Computed values

[HSE06] C4H5N2SCl (Cmcm): calculated VBM–CBM gap = 2.95 eV
[r²SCAN] Al6 Ba1 Pt1 (P4/mmm): calculated VBM–CBM gap = 0.00 eV